First-principles data

According to r²SCAN molecular dynamics, the recoil ejection of H from the surface of α-cristobalite SiO2(101) with 2.4 OSiMe3 and 2.4 OH per nm² (outward normal impulse on an outermost hydrogen atom bound to 1 surface carbon atom, 1.63 nm² simulation cell at 0 K) (remark: not checked against measurements) has an Eth for recoil ejection of 4.89 eV and a ratio of the recoil energy threshold to the removal energy with atoms held fixed of 1.02.